Computed values

* tetragonal Hf3TiSn8 in P422, tetragonal: PBEsol (remark: doubtful: the cell and its end members may not have kept one structure) enthalpy of mixing ΔH_mix from the I4/mcm end members HfSn2 and TiSn2 2.589 meV/atom